According to MACE-MPA-0 (machine-learned potential), PdCu2Al (P4/mmm) has a stiffness matrix element C44 of 83.29 GPa and an isotropic Poisson ratio (VRH) of 0.344. According to PET-OMAD-S (machine-learned potential), SnSi7 (P-4m2) (on the lattice of GeSi7) has a stiffness matrix element C44 of 49.05 GPa, an isotropic Poisson ratio (VRH) of 0.331, a vL (polycrystal) of 6.955 km/s, a shear sound speed (polycrystalline) of 3.498 km/s and a Debye temperature ΘD from the average sound velocity of 428.0 K. At the PET-OMat-S (machine-learned potential) level, Zr6WSb2 (P-62m) shows a stiffness matrix element C44 of 58.72 GPa, an isotropic Poisson ratio (VRH) of 0.325, a vL (polycrystal) of 4.528 km/s, a shear sound speed (polycrystalline) of 2.307 km/s and a Debye temperature ΘD from the average sound velocity of 273.6 K. According to EAM (force field), WPt4Ag3 (I4/mmm) has a stiffness matrix element C44 of 56.81 GPa, an isotropic Poisson ratio (VRH) of 0.385, a vL (polycrystal) of 3.640 km/s, a shear sound speed (polycrystalline) of 1.575 km/s and a Debye temperature ΘD from the average sound velocity of 211.3 K. At the PET-MAD-S 1.6 (machine-learned potential) level, Ti2ZnN (R-3m) shows a stiffness matrix element C44 of 82.51 GPa, an isotropic Poisson ratio (VRH) of 0.236, a vL (polycrystal) of 6.827 km/s, a shear sound speed (polycrystalline) of 4.015 km/s and a Debye temperature ΘD from the average sound velocity of 565.4 K. According to EAM (force field), Zr2PdCu3Al2 (P3m1) has a stiffness matrix element C44 of 27.78 GPa, an isotropic Poisson ratio (VRH) of 0.440, a vL (polycrystal) of 4.253 km/s, a shear sound speed (polycrystalline) of 1.394 km/s and a Debye temperature ΘD from the average sound velocity of 185.6 K. According to r2SCAN, Ga4Al2As3Bi3 (P3m1) has a stiffness matrix element C44 of 28.17 GPa, an isotropic Poisson ratio (VRH) of 0.249, a vL (polycrystal) of 4.041 km/s, a shear sound speed (polycrystalline) of 2.336 km/s and a Debye temperature ΘD from the average sound velocity of 256.6 K. At the PET-OMat-S (machine-learned potential) level, CoNi4Ru2Si4 (P3m1) shows a stiffness matrix element C44 of 29.40 GPa, an isotropic Poisson ratio (VRH) of 0.403, a vL (polycrystal) of 5.916 km/s, a shear sound speed (polycrystalline) of 2.382 km/s and a Debye temperature ΘD from the average sound velocity of 348.8 K.